Crystal & Space group & System & Functional & Remark & Result \\
\hline
ZnInGeAs3 & Cm & holes & r2SCAN with spin–orbit coupling & The undoped crystal's own electrons and holes change the coefficient by 10 μV/K or more up to 10¹⁹ per cm³ at 300 K, up to 10¹⁹ at 600 K and up to 10²⁰ at 900 K, and the second set's often at heavier doping and lower temperature too. Those values, of which some even have their sign reversed, hang on the gap, and on giving electrons and holes the same relaxation time. r2SCAN usually makes a gap too narrow. HSE06 gives these bands a gap of 0.25 eV & Seebeck coefficient α for a doping density of 1e+18/cm³ at 300 K 37 μV K⁻¹; Seebeck coefficient α for a doping density of 1e+19/cm³ at 300 K 167 μV K⁻¹; Seebeck coefficient α for a doping density of 1e+20/cm³ at 300 K 76 μV K⁻¹; Seebeck coefficient α for a doping density of 1e+21/cm³ at 300 K 32 μV K⁻¹ \\
DyIrSi & Pnma & - & r2SCAN & - & root-mean-square displacement of Dy along one axis at 298 K 0.070 Å; root-mean-square displacement of Ir along one axis at 298 K 0.066 Å; root-mean-square displacement of Si along one axis at 298 K 0.073 Å \\